Calculated properties

Compound & Symmetry & Theory & Result \\
\hline
orthorhombic InBrCl$_{2}$ (111) & Fddd & HSE06, as a correction to r2SCAN+rVV10 & ionisation energy calculated with HSE06 8.72 eV; EA (HSE06, most stable surface) 4.57 eV \\
VMnB8 & P21212 & r²SCAN & density ρ 4.30 g cm⁻³; decomposition energy ΔE$_{d}$ (compound minus competing phases) 54 meV atom⁻¹; cohesive energy E$_{c}$ 6.01 eV atom⁻¹; density of states at the Fermi level 0.16 per eV per atom \\